Simulation summary

[r²SCAN+U] Rb₂NpBr₂Cl₄ (I4/mmm): volume = 33.6 Å³/atom
[r2SCAN meta-GGA] CaLa₂Zn₉ (R3̄m): volume = 19.2 Å³/atom